Computed values

| Crystal | Space group | Functional | max. long-lived d moment (PM state) [Bohr magnetons] | Largest equal-time local magnetic moment of any d shell [Bohr magnetons] | Quasiparticle mass enhancement |
|---|---|---|---|---|---|
| Hf3Se7TeV | No. 156 | PBEsol+DMFT | 1.199 | 2.131 | 2.202 |